DFT results

Within r2SCAN, In2 Rh2 Sb1 [P2_1/m, No. 11] is found to have a formation energy from the elements of -0.45 eV per atom.
Within r2SCAN, quaternary Heusler MnFeCoSi is found to have a formation energy from the elements of -0.31 eV per atom.